Calculated properties

transition-state theory with Eckart tunneling on CCSD(T)//ωB97X-D3(BJ) run on gas-phase reaction GaH₂(C₂H₅) + H₂ → GaH₃ + C₂H₆ (remark: the same calculation in ωB97M-V missed its lab check on rates; its basis overbinds saddles with such heavy atoms, so the barrier is probably too low) finished: log10 k at 100 °C (high-pressure limit, k in cm³ molecule⁻¹ s⁻¹) = -29.5, log10 k at 200 °C (high-pressure limit, k in cm³ molecule⁻¹ s⁻¹) = -26.0, log10 k at 300 °C (high-pressure limit, k in cm³ molecule⁻¹ s⁻¹) = -23.6, log10 k at 400 °C (high-pressure limit, k in cm³ molecule⁻¹ s⁻¹) = -21.9
r2SCAN+rVV10 run on amorphous InGaZnO₄ network, reaction Zn-O + H2 → Zn-H + H-O of one molecule with one Zn-O bond, site: one bond selected for low TS energy, length: 2.05 Å, attacked Zn neighbours: 4 O, leaving O neighbours: 2 Ga + 2 Zn, angles to the bond at O: 99°, 113°, 126° (remark: not checked against measurements; a learned potential made the glass; the search is unsure in glasses with a metal) finished: relative energy ΔE of the reactant complex (free gas + empty glass = 0) = -0.11 eV
r²SCAN run on a-In-Zn-O (cation ratio In:Zn = 1:2), O atom (bonded to 1 In and 3 Zn; 3.41 Å from the defect) at an O vacancy holding one H (charge +1; as H on metal; the missing O was bonded to 2 In and 1 Zn; nearest metals Zn at 1.8 Å, In at 2.0 Å, In at 2.3 Å, In at 3.2 Å and Zn at 3.5 Å) (remark: such values missed their lab check; a learned potential made the glass) finished: ¹⁷O quadrupole coupling constant (C_Q) = 2.24 MHz, electric-field-gradient (EFG) asymmetry η = 0.62
rev-vdW-DF2 run on SnSSe (S-Sn-Se from the bottom) on ZrSe₂ bilayer with the top layer displaced halfway from the AbC AbC toward the AbC BcA stacking, stacking notation starts at the bottom, capitals mark anions, common in-plane lattice imposed on the layers (remark: not checked against measurements; rough, as the gap is nearly or fully closed) finished: electrostatic potential jump from the vacuum below to the vacuum above = 241.0 mV